Q: What does r2SCAN+rVV10 give for polar orthorhombic (Pca21) ZrO2 with Ga on 6.25% of the cation sites and compensating vacancies on 1.56% of the O sites ((111) film at +1% biaxial strain, one quasi-random Zr30Ga2O63 cell, uniform polarization reversal with oxygen crossing the cation planes, through Pbcm) (remark: this method missed its lab check; real films switch at far lower fields)?
A: The theoretical intrinsic coercivity from the steepest slope of the polarization-reversal path, forward is 14.5 MV/cm and the intrinsic coercive field from the maximum slope of the switching path, backward is 13.8 MV/cm.

Q: What does PBEsol give for polar orthorhombic (Pca21) HfO2 with Ba on 6.25% of the cation sites and W on 6.25% of the cation sites (unstressed, one Hf28Ba2W2O64 SQS, uniform polarization inversion, SA-type oxygen displacement across the cation planes, Pbcm structure on the path) (remark: the same calculation in r2SCAN+rVV10 missed its lab check; real films switch at far lower fields)?
A: The theoretical intrinsic coercivity from the steepest slope of the polarization-reversal path, forward is 16.2 MV/cm and the intrinsic coercive field from the maximum slope of the switching path, backward is 14.0 MV/cm.

Task: estimate the LDA result for wurtzite-type AlN doped with titanium on 2.08% of the cation sites and carbon on 2.08% of the anion sites (0 GPa, one Al47TiCN47 quasirandom supercell, spatially uniform +P to −P switching through P6_3/mmc) (remark: the same calculation in r2SCAN+rVV10 missed its lab check; real films switch at far lower fields).
Answer: theoretical intrinsic coercivity from the steepest slope of the polarization-reversal path, forward 26.5 MV/cm and intrinsic coercive field from the maximum slope of the switching path, backward 25.4 MV/cm

Q: What does PBEsol give for polar orthorhombic (Pca21) ZrO2 with Er on 6.25% of the cation sites and compensating vacancies on 1.56% of the O sites ((001) film at 0% biaxial strain, one quasi-random Zr30Er2O63 cell, uniform polarization reversal with the polar and spacer layers swapping roles) (remark: the same calculation in r2SCAN+rVV10 missed its lab check; real films switch at far lower fields)?
A: The theoretical intrinsic coercivity from the steepest slope of the polarization-reversal path, forward is 7.4 MV/cm and the intrinsic coercive field from the maximum slope of the switching path, backward is 5.6 MV/cm.

Q: What does r2SCAN+rVV10 give for polar orthorhombic (Pca21) ZrO2 with Zn on 3.12% of the cation sites and Mo on 3.12% of the cation sites (unstressed, one Zr30ZnMoO64 SQS, uniform polarization inversion, SA-type oxygen displacement across the cation planes, Pbcm structure on the path) (remark: this method missed its lab check; real films switch at far lower fields)?
A: The theoretical intrinsic coercivity from the steepest slope of the polarization-reversal path, forward is 13.3 MV/cm and the intrinsic coercive field from the maximum slope of the switching path, backward is 13.1 MV/cm.

Task: estimate the r2SCAN result for HfO2 (polar orthorhombic, Pca2_1) co-doped with La on 3.12% and Y on 3.12% of cation sites, with charge-compensating vacancies on 1.56% of the O sublattice (unstressed, one Hf30LaYO63 SQS, uniform polarization inversion, SA-type oxygen displacement across the cation planes, Pbcm structure on the path) (remark: the same calculation in r2SCAN+rVV10 missed its lab check; real films switch at far lower fields).
Answer: theoretical intrinsic coercivity from the steepest slope of the polarization-reversal path, forward 18.8 MV/cm and intrinsic coercive field from the maximum slope of the switching path, backward 18.7 MV/cm

Task: estimate the LDA result for Pca2₁ HfO2 with 6.25% Er on cation sites, compensated by vacancies on 1.56% of O sites (uniform cation-plane-crossing switching path through Pbcm (oxygen crosses), (001) film, ε_biax = +2%, one quasirandom Hf30Er2O63 cell) (remark: the same calculation in r2SCAN+rVV10 missed its lab check; real films switch at far lower fields).
Answer: theoretical intrinsic coercivity from the steepest slope of the polarization-reversal path, forward 17.8 MV/cm and intrinsic coercive field from the maximum slope of the switching path, backward 17.1 MV/cm

Q: What does r2SCAN+rVV10 give for polar orthorhombic (Pca21) HfO2 with La on 6.25% of the cation sites and Nb on 6.25% of the cation sites ((001) film, +2% biaxial strain, Hf28La2Nb2O64 SQS cell, homogeneous polarization switching with polar and spacer layers interchanged) (remark: this method missed its lab check; the path passes a structure below both polar states; real films switch at far lower fields)?
A: The theoretical intrinsic coercivity from the steepest slope of the polarization-reversal path, forward is 22.7 MV/cm and the intrinsic coercive field from the maximum slope of the switching path, backward is 19.2 MV/cm.